reaction CH3C(CH2)CH2* + O* → tmm* + OH* on Mo(111), tmm: trimethylenemethane by r2SCAN+rVV10//rev-vdW-DF2 (remark: not checked against measurements) → reaction energy (each species adsorbed separately) 0.14 eV
the reaction CH3NCCH* → CH2NCCH* + H* on Ru(10-11) by optB88-vdW//rev-vdW-DF2 (remark: not checked against measurements) → reaction energy (each species adsorbed separately) 0.05 eV